Crystal & Space group & Case & Method & Remark & Result \\
\hline
aqueous-phase reaction of Ga(OH)$_{2}$(NHGa(OH)$_{2}$(H$_{2}$O))(H$_{2}$O) with H$_{2}$O$_{2}$ to give Ga(OH)$_{2}$(OOH)(H$_{2}$O) and Ga(OH)$_{2}$(NH$_{2}$)(H$_{2}$O) & - & purely implicit solvation in pure water, undissociated molecules at 1 M & DLPNO-CCSD(T)/CBS//B3LYP-D4 plus ωB97M-V/SMD solvation & checked against only a few measurements & Gibbs energy of reaction at 25 °C -5.9 kJ/mol \\
α-cristobalite SiO$_{2}$(101) surface with 4.9 single silanols/nm² & - & etch step (*O)2SiF2 + FNO(g) → (*O)SiF3 + *ONO (FNO breaking the Si-O back bond; once the site has reacted with 1 HF), simulation box with 1.63 nm² in-plane area & RPBE//r2SCAN+rVV10 & not checked against measurements & adsorption energy before reaction (negative if bound) -0.13 eV; reaction energy (from the separated reactants to the product) 0.44 eV; reaction energy (from the separated reactants to the product, at the best site found) 0.30 eV \\
amorphous Al$_{2}$O$_{3}$ surface bearing 7.2 OH groups per nm² & - & reaction [C2H5S]* + MoO2Cl2 → Cl* + [C2H5S]MoO2Cl at a full inhibitor layer of ethanethiol (bound by EtSH + OH* → C2H5S* + H2O; 4.5 per nm²), A = 1.11 nm², P = 10 Pa & transition-state theory on HSE06-D3(BJ)//r2SCAN+rVV10 & not checked against measurements; one patch of a glass that a learned potential made; the slab has a lower form; with estimated vibrations & Arrhenius activation energy of the reaction from the adsorbed state (400 °C) 0.58 eV; log10 of the rate constant of the reaction from the adsorbed state in s⁻¹ (400 °C) 8.9; log10 of the reverse rate constant in s⁻¹ (400 °C) 7.8; log10 of the rate constant of desorption of the gaseous product in s⁻¹ (400 °C) 12.7; log10 of the reaction probability per collision (400 °C) -2.1 \\
tungsten & Im-3m & Ta replacing W at the peak of the γ-surface path for a 1/2[1-11] displacement on (110) & r²SCAN & - & Bader charge of Ta (on the site nearest the fault plane) 0.79 e; distance from Ta to its nearest atom (on the site nearest the fault plane) 2.766 Å; Bader charge of Ta (far from the fault) 0.81 e; distance from Ta to its nearest atom (far from the fault) 2.762 Å; relaxation volume (far from the fault) 1.6 Å³ \\
the reaction Ru(CH2CHCH)* → Ru* + CH2CHCH* on Ru(0001) & - & - & harmonic transition-state theory on RPBE//rev-vdW-DF2 & - & log10 of the forward rate constant in s⁻¹ (200 °C) 8.6; log10 of the forward rate constant in s⁻¹ (300 °C) 9.4; log10 of the forward rate constant in s⁻¹ (400 °C) 9.9; log10 of the backward rate constant in s⁻¹ (300 °C, per site at unit coverages) 9.4 \\
amorphous In-Zn oxide (In:Zn = 1:1) & - & In atom (with a share of the trapped electrons; neighbours O at 2.14, 2.17, 2.28, 2.28 and 2.43 Å; nearest metal Zn at 2.78 Å; 1.8 Å from the defect) at an O vacancy (charge 0; the missing O was bonded to 2 In and 1 Zn; nearest metals In at 1.7 Å, Zn at 1.7 Å, In at 1.8 Å, Zn at 3.4 Å and Zn at 3.5 Å) & LAK ΔSCF on r2SCAN geometries & not checked against measurements; a learned potential made the glass & core-level In 3d binding-energy shift (relative to its element's mean in the defect-free film) -0.05 eV \\
oxygen vacancy (V_O) in a-Ga$_{2}$O$_{3}$ & - & - & HISS & a learned potential made the glass; not checked against measurements & standard deviation over sites of the transition level (+2/0) 0.40 eV; standard deviation over sites of the transition level (+2/0, after any downhill hop at each charge) 0.35 eV; standard deviation over sites of the transition level (+2/0, with both charges kept at one site) 0.37 eV \\
one Ir adatom on freestanding monolayer h-BN with a ring vacancy of six atoms & - & - & RPBE on r2SCAN+rVV10 geometries & the same calculation in r2SCAN+rVV10 missed its lab check & binding energy (at its deepest site, against the free atom, positive if bound) 6.54 eV; energy relative to an adatom on the pristine sheet (at its deepest site) -6.30 eV \\
a-La$_{2}$O$_{3}$/a-SiO$_{2}$ interface with a nearby oxygen vacancy & - & 0.5 Å into the amorphous La2O3 from interface 1, total charge +1, reaction: H in the O vacancy → the vacancy + H on a nearby anion & HISS & one path at one site in one model; may include a change elsewhere in the stack; not checked against measurements & forward barrier 1.43 eV; reverse barrier 0.99 eV; reaction energy (final less initial state) 0.44 eV \\
S-decorated O vacancy near the interface of amorphous SiO$_{2}$ on amorphous InGaZnO$_{4}$ & - & a-InGaZnO$_{4}$ side of interface 1, d = 1.3 Å & HISS & one site in one model; includes a wider rearrangement of the stack; the same calculation in HSE06 missed its lab check & transition level above valence band of amorphous InGaZnO4 (+4/+2) 2.10 eV; transition level above valence band of amorphous InGaZnO4 (+2/0) 2.20 eV \\
amorphous 2:1:2 indium-gallium-zinc oxide & - & In atom (bonded to 6 O; 3.55 Å from the defect) at an O vacancy holding two H (charge 0; as two H on metals; the missing O was bonded to 3 In and 1 Ga; nearest metals Ga at 1.9 Å, In at 2.3 Å, In at 2.6 Å, In at 2.6 Å and Ga at 3.3 Å) & HSE06 on r2SCAN geometries & such values missed their lab check, which had only other elements; a learned potential made the glass & quadrupole coupling C_Q of ¹¹⁵In -87 MHz \\
Al3Sc & - & (221) surface, L12 structure, unreconstructed, vicinal to (111), second lowest-energy edge termination in PBEsol at midway chemical potentials, whose least coordinated atom is Al with 7 neighbours, with 0.33 fewer Sc atoms per period than the crystal and its terraces would have & RPBE on rescaled PBEsol geometries & not checked against measurements & surface energy (chemical potentials midway between the pure elements' limits) 1.28 J/m² \\